With HISS, we obtain for C on Ge's site next to C on Ge's site in diamond-cubic Ge (Fd-3m) (net spin 1 μB at charge -1 and 0 μB at charge -2) (remark: the spin is unsure; the pair isn't bound at some charges; from an extrapolated curve; such barriers missed their lab check, and real ones can be far lower) an Eb,p (classical, CC diagram, q = -2 before capture) of 1.02 eV.